Computed values

* substitutional Mo on the Al site at the Σ3 (112)[1-10] symmetric tilt grain boundary of CsCl-type IrAl, one segregated atom for every 0.88 nm² of boundary: r²SCAN (remark: not checked against measurements) free-surface minus interface segregation energy per solute atom (Rice-Wang, negative = embrittling), with the solute at its as-cleaved surface site 0.16 eV, Δ(2γ_int), solute left at its as-cleaved site 0.03 J m⁻², energy to transfer the solute from a substitutional site in bulk IrAl to the free-surface site where cleavage leaves it -0.72 eV
* yttrium- and fluorine-doped Hf0.5Zr0.5O2 in the nonpolar Pbcn o-phase (3.12% of cation sites and 1.56% of anion sites, respectively), σ = 0, single SQS configuration, Zr16Hf15YO63F: HSE06 on r2SCAN+rVV10 geometries (remark: not checked against measurements) E − E_Pca2_1 27.9 meV per formula unit
* clean (111) surface of platinum, band of the symmetric Pt-O stretch of O bonded to three Pt (one mode per cell) at the reacting site after the step MoO2Cl2 → MoOCl2* + O*, A_cell = 1.1 nm²: rev-vdW-DF2 (remark: such values missed their lab check in r2SCAN+rVV10; the product may have lower forms) harmonic frequency ω 450 cm^-1
* clean (111) surface of Cu, reaction BH3 → BH2* + H* (dissociative adsorption), lateral cell area of 0.88 nm²: rev-vdW-DF2//r2SCAN+rVV10 (remark: r2SCAN+rVV10 missed its lab check on barriers) Ea from the adsorbed state 0.59 eV, transition state energy with respect to the isolated reactants -0.76 eV, reverse barrier height Eb,rev 0.12 eV
* two-step (AB) thermal ALD of W on single-crystal W(110), A = WOF4, B = B2H6, doses: 10 Pa for 2 s then 100 Pa for 10 s, with 5 s purges: a mean-field microkinetic model on rev-vdW-DF2 (worse than guessing on published processes) (remark: this model missed its lab check; saturation is unsure, as dense layers rebuild the surface; by-products leave only because the model's crowding weakens their binding; self-limited growth, with solid B2O3 favoured) net growth per cycle of tungsten at a deposition temperature of 200 °C 0.79 atoms/nm²
* amorphous In-Zn oxide (In:Zn = 1:2), O atom (neighbours Zn at 1.89 Å (which has 3 O), Zn at 2.07 Å (4 O), In at 2.29 Å (6 O), In at 2.32 Å (5 O); 2.3 Å from the defect) at an O vacancy (charge 0; the missing O was bonded to 5 Zn; nearest metals Zn at 1.7 Å, Zn at 1.8 Å, Zn at 2.0 Å, Zn at 2.1 Å and Zn at 2.5 Å), 1 eV broadening, energy scale calibrated to ZnO's measured peak: LAK with a full core hole on r2SCAN geometries (remark: such values missed their lab check; a learned potential made the glass; it may ionize in a larger cell) oxygen K-edge XAS onset (0.25 Mb cross-section threshold) 531.41 eV, center of mass of the O K-edge XAS spectrum between 528 and 548 eV 538.26 eV, 1st peak energy in O K-XANES (of 3 peaks) 533.4 eV, O K-edge absorption peak energy (2nd of 3 peaks) 538.4 eV, O K-edge XANES peak position (peak 3 of 3) 544.1 eV
* diamond(111) bearing one H atom on each of its top C atoms, etch step (*C)3CH + H2O(g) + H2O(g) → (*C)3C(OH) + H2(g) + H2O(g) (H2O replacing H, with a second H2O as the proton's relay), 0.88 nm² slab model: r2SCAN+rVV10 change in outward dipole moment per cell after the reaction step and removal of any gaseous product, relative to the surface before the step -0.06 e Å
* reaction Mo(PhEt)2* → Mo(cyclo[C(CHCH3)CHCHCHCHCH])(PhEt)* + H* on Mo(110) precovered with 9.1 CO per nm², 1.75 nm² cell, PhEt: ethylbenzene: optB88-vdW//rev-vdW-DF2 (remark: the same calculation in rev-vdW-DF2 missed its lab check on clean surfaces' barriers; any barrier to entering the layer is left out) apparent activation barrier, referenced to the gas-phase reactant -1.33 eV
* bare TiO2 anatase (101) surface, N atom (bonded to H and 2 C; donating an H bond to O) of intact adsorbed pyrrole, surface coverage 0.86 nm⁻²: r2SCAN on r2SCAN+rVV10 geometries N Bader charge (ground state) -1.37 e, Bader charge on N in the core-hole state, including the charge of the hole -1.26 e, Bader electron gain ΔN of the adsorbate in response to core ionization (overestimates the transferred charge) 0.13
* a-In-Ga-O (cation ratio In:Ga = 1:1), O atom (bonded to 2 In and 1 Ga; 2.72 Å from the defect) at an O vacancy holding two H (charge +2; as one H on metal and a hydroxyl; the missing O was bonded to 2 In and 1 Ga; nearest metals Ga at 1.8 Å, In at 2.3 Å, In at 2.9 Å, In at 3.7 Å and Ga at 3.7 Å): r²SCAN (remark: not checked against measurements; a learned potential made the glass; without the cell's charged background, about 0.2 eV higher per unit of positive charge; with the core hole its sign may differ) initial-state O 1s binding energy relative to the average for oxygen in the defect-free film -0.19 eV, initial-state O 1s core-level binding energy shift relative to the same atom in the defect-free structure 0.13 eV
* Si₂Ge-back-bonded Ge dangling bond near the interface of SiO2 with strain-free Si0.75Ge0.25(001), 1.4 Å into the Si0.75Ge0.25 from interface 1, total charge 0, reaction: Ge• + H2O → Ge-OH + H: r²SCAN (remark: one path at one site in one model; the released atom ends up bonded, not free; more than one step, with one saddle converged; not checked against measurements) activation barrier in the forward direction 1.64 eV
* gas-phase dissociative ionization e⁻ + TeCl(NHtBu) → Te(NHtBu)⁺ + Cl + 2 e⁻: r2SCAN-D4//ωB97X-D3(BJ) (remark: not checked against measurements; a ground state's spin is unsure) 0 K thermochemical threshold energy 10.18 eV
* reactant complex of the gas-phase oxidative addition Ir(hfac)(CO) + N2H4 → Ir(hfac)(NH2)2(CO), singlet; hfac: hexafluoroacetylacetonate: r2SCAN-D4//ωB97X-D3(BJ) (remark: not checked against measurements) relative enthalpy ΔH at 298 K (isolated reactants taken as zero) -237.7 kJ mol⁻¹
* the first transition state in the aqueous cleavage of the Si-Si bond of SiH3-SiH3 (a cluster model of silicon) by F⁻, no further explicit waters, etchant at 1 mol/L, associative path; at this point: Si-F forms: B3LYP-D4/C-PCM silicon–silicon separation along the bond to the leaving group 2.351 Å, imaginary frequency (absolute value) 89 cm^-1, silicon–fluorine separation along the forming bond 3.653 Å, angle θ between the incipient bond and the bond to the leaving group (LG) 71 °
* SiH2I2 adsorbed on Si-terminated MnP-type RhSi(011) (axes b < a < c) precovered with 4.4 PF3 per nm², lateral cell area: 1.58 nm²: optB88-vdW//rev-vdW-DF2 (remark: the same calculation in rev-vdW-DF2 missed its lab check on clean surfaces; an adsorbed state may be short-lived; it may split as it lands; it binds differently on the clean surface) adsorption energy difference from the bare surface (positive if weaker) 0.30 eV
* RuSi (space group Pm-3m), under equibiaxial tensile strain in the (111) plane, relaxed along the normal: r²SCAN (remark: past the first instability in r2SCAN) d(Ru–Si) of the most stretched bond at biaxial strain ε = 18% 2.912 Å, d(Ru–Si) of the most stretched bond at biaxial strain ε = 20% 2.957 Å, d(Ru–Si) of the most stretched bond at biaxial strain ε = 22% 3.003 Å, d(Ru–Si) of the most stretched bond at biaxial strain ε = 24% 3.048 Å, d(Ru–Si) of the most stretched bond at biaxial strain ε = 26% 3.094 Å
* a-In-Ga-O (cation ratio In:Ga = 2:1), Ga atom (bonded to 5 O at 1.92 to 1.98 Å), defect-free quenched configuration #8: HSE06 on r2SCAN geometries (remark: such values missed their lab check; a learned potential made the glass) ⁷¹Ga quadrupolar coupling constant C_Q 20.9 MHz
* adsorbate-free (-111) face of monoclinic-phase HfO2, band of the antisymmetric C-H stretch of CH3 bonded to N (the 2nd highest in wavenumber of 3 such; 2 modes per cell) at the reacting site after the step SiMe2(NMe2)2 → SiMe2(NMe2)* + NMe2*, A_cell = 1.3 nm²: rev-vdW-DF2 (remark: not checked against measurements; the product may have lower forms) IR band intensity per simulation cell (electric field along the surface normal) 15 km/mol
* Se-doped β-Ga2O3 (C2/m, 1.11% of O sites substituted, 6.3×10²⁰ cm⁻³), periodic neutral doping, site next to 3 Ga atoms (1 tetrahedral), host r2SCAN lattice, without spin-orbit coupling: LAK on r2SCAN geometries (remark: not checked against measurements) theoretical average energy of the next-to-lowest dopant band within the band gap, referenced to the valence-band maximum 0.64 eV, theoretical bottom of the second-lowest impurity band in the gap above the valence band edge 0.54 eV, theoretical E_top(second-lowest impurity band, in gap) − E_VBM 0.75 eV, fractional occupancy of the second-lowest impurity band within the band gap 100 %, on-site Se contribution to the second-lowest impurity band in the forbidden gap 35 %, weight on atoms neighboring Se of the second-lowest impurity band in the band gap 8 %
* InAs (110) surface, otherwise clean, reaction In(CH3)2* → InCH3* + CH3* (decomposition of an adsorbed fragment; the group's CH3 moves to a surface In atom that is three or more bonds from its site, and its In atom bonds to a surface In atom that is bonded to its site) at two bonded surface atoms (In-CH3 and As-In(CH3)2), lateral cell area of 1.57 nm²: r2SCAN+rVV10 d(C–In) at the TS (bond formed) 2.27 Å, R(In-In) in the transition-state geometry, new bond 4.01 Å, transition-state interatomic distance of the In–C bond broken in the reaction 2.77 Å, lower bound on the TS imaginary frequency 44 cm^-1
* an interstitial N2 molecule in amorphous In-Ga-Zn oxide (In:Ga:Zn = 1:1:2), at a site beside a void where it rests at charge 0 as an N2 molecule, with N bonded to no metal, and N bonded to no metal, Fermi level at the conduction band minimum, against N2 gas: HSE06 (relaxed in HSE06) (remark: a learned potential made the glass; not checked against measurements; without dispersion; one site in one model) formation energy of the defect in the 0 charge state 1.25 eV
* a-In-Zn-O (cation ratio In:Zn = 2:1), In atom (neighbours O at 2.10, 2.19, 2.21 and 2.28 Å; H at 1.81 Å; nearest metal In at 3.02 Å; 1.81 Å from the defect) at an O vacancy holding two H (charge 0; as two H on metals; the missing O was bonded to 4 In; nearest metals In at 2.1 Å, In at 2.3 Å, In at 2.4 Å, In at 2.8 Å and Zn at 3.7 Å): LAK on r2SCAN geometries (remark: such values missed their lab check, which had only other elements; a learned potential made the glass) ¹¹⁵In C_Q -258 MHz, η (EFG) 0.64
* hydroxylated α-Al2O3(0001), with 15.3 bridging OH per nm², reaction O-H* + GeMe4 → O-GeMe3* + CH4 (first ligand exchange), 1.37 nm² cell: r2SCAN+rVV10 ΔZPE (adsorbed reactants → transition state) -0.07 eV, ΔZPE (separated reactants → transition state) -0.08 eV, ΔZPE_ads (pre-reaction state) -0.01 eV, ZPE correction to the reaction energy from separated reactants to separated products -0.10 eV
* a-Ga-Zn-O (cation ratio Ga:Zn = 1:5), O atom (neighbours Ga at 1.88 Å (which has 4 O), Zn at 1.93 Å (4 O), Zn at 2.09 Å (4 O), Zn at 2.10 Å (4 O); 1.54 Å from the defect) at an O vacancy (charge +2; the missing O was bonded to 1 Ga and 3 Zn; nearest metals Zn at 1.8 Å, Zn at 2.1 Å, Zn at 2.3 Å, Ga at 2.5 Å and Zn at 3.2 Å): r2SCAN ΔSCF (remark: not checked against measurements; a learned potential made the glass; without the cell's charged background, about 0.2 eV higher per unit of positive charge) O 1s core-level binding energy shift relative to the O average in the defect-free film 0.62 eV
* rock-salt MgO with 4 Sc for Mg and 2 Mg vacancies in 16 formula units, lowest arrangement found, stress-free, space group C2/m, pseudocubic axes a ≤ b ≤ c: r2SCAN+rVV10 (remark: not checked against measurements) cell parameter a 4.256 Å, unit-cell dimension b 4.256 Å, c 4.259 Å, volume per formula unit 19.28 Å³, max. cell-angle deviation from 90° 0.4 °
* ordered Mg0.125Zn0.875Se (space group F-43m), calcium incorporated on the magnesium sublattice, atomically ordered alloy, each species in equilibrium with its pure elemental phase: HSE06 (remark: not checked against measurements) defect formation energy with EF halfway between the VBM and CBM -0.30 eV, preferred defect charge q with the electron chemical potential at mid-gap 0.00 e, formation energy E_f of the defect with charge 0 for a Fermi level at the top of the valence band -0.30 eV
* initially bare Si(100), with buckled dimers (p(2×2)), after adding 10.2 Cl per nm², one impact of a neutral 35 eV Ar atom, incident along the normal, on a line that passes 1.55 Å from Cl 0.7 Å below the top and 1.81 Å from Cl 1.9 Å below the top, slab at 0 K, depths below the host's highest atom, negative above it: r2SCAN molecular dynamics (remark: one trajectory, not a mean) distance between the projectile and the closest atom at time 33.6 fs 1.85 Å, distance between the projectile and the closest atom at time 36.3 fs 1.84 Å, distance between the projectile and the closest atom at time 79.3 fs 2.48 Å, distance between the projectile and the closest atom at time 270.3 fs 2.80 Å, distance between the projectile and the closest atom at time 495.3 fs 3.00 Å, distance between the projectile and the closest atom at time 648.3 fs 4.09 Å
* α-cristobalite SiO2(101) surface with 4.9 single silanol groups per nm², band of the bend of OH bonded to Si (mixed with the Si-O stretch of OH bonded to Si; motion of the slab's own bonds; the 3rd highest in wavenumber of 3 such; one mode per cell) at the reacting site after the step O-Ru(C5H5)(CO)2* + H2O → O-Ru(OH)(CO)2* + CpH (earlier: RuCpEt(CO)2 binds at O-H and loses Et as C2H6), A_cell = 1.6 nm²: r2SCAN+rVV10 (remark: the product may have lower forms) contribution of the assigned motion to the band 61 %
* O vacancy with 2 N replacing 2 neighboring O near the a-SiO2/a-InGaZnO4 interface (model 2), d_int = 6.6 Å (in a-InGaZnO4, from interface #1): TASK (remark: one site in one model; one charge is only metastable; the glass itself may hold the carrier; involves a charge at which two N have bonded as N2 or its anion; includes a wider rearrangement of the stack; an unsure charge correction; the same calculation in HSE06 missed its lab check) thermodynamic transition level ε(+6/+5) relative to the valence band maximum of amorphous InGaZnO4 2.51 eV
* surface reaction HCO(a) → CH(a) + O(a) on the Si termination of HfSi(210) (unit cell axes b < c < a): optB88-vdW//rev-vdW-DF2 (remark: not checked against measurements) energy of reaction with all species adsorbed separately -1.65 eV
* Al substituted for Mo at the coincidence interface of tetragonal MoSi2(110) and the Ti(0001) surface, A = 0.71 nm² per solute, coincidence lattice of 4:9 surface meshes, azimuthal rotation 0.1°, Ti strained by 2.8% and 2.5%: r²SCAN (remark: this method missed its lab check; an idealized interface, with no sites tried inside the Ti; the conductor would break within itself first) Rice-Wang change in work of separation per solute atom, solute on the MoSi2 fracture surface (negative if embrittling) -0.64 eV, W_sep(segregated) − W_sep(clean) per unit area, solute on the MoSi2 fracture surface -0.14 J m⁻²
* aqueous conversion of [Y(SO4)(OH)(H2O)6] (dodecahedral, singlet, ligand bound by 1 sulfuryl O) to [Y(SO4)(OH)(H2O)5] (pentagonal bipyramidal, singlet, ligand bound by 1 sulfuryl O), balanced by liquid water; ligand, in any protonation state: sulfate: r2SCAN-D4/SMD//B3LYP-D4 with no outer waters (remark: not checked against measurements) ΔG°(25 °C) 14.9 kJ mol⁻¹